First-principles data

ωB97M-V//ωB97X-D3(BJ) run on the gas-phase dissociative ionization e⁻ + POCl2 → POCl⁺ + Cl + 2 e⁻ (remark: not checked against measurements) finished: minimum energy thermochemically required for the reaction at 0 K = 12.60 eV